r2SCAN meta-GGA run on non-crystalline InGaZnO₄ formed by cooling at 270 kelvin per picosecond, O atom (bonded to 1 Ga and 2 Zn; 3.60 Å from the defect) at an O vacancy (charge +2; the missing O was bonded to 1 In, 1 Ga and 2 Zn; nearest metals Ga at 2.2 Å, In at 2.4 Å, Zn at 2.7 Å, Zn at 2.9 Å and Ga at 3.3 Å) (remark: such values missed their lab check; a learned potential made the glass) finished: oxygen-17 quadrupolar coupling C_Q = 5.15 MHz, EFG tensor asymmetry = 0.10
PBE0-D3(BJ)//ωB97X-D3(BJ) run on the gas-phase ion-pair formation e⁻ + ZnHPh → ZnH⁺ + Ph⁻ + e⁻ (remark: not checked against measurements) finished: thermodynamic threshold (T = 0 K) = 10.38 eV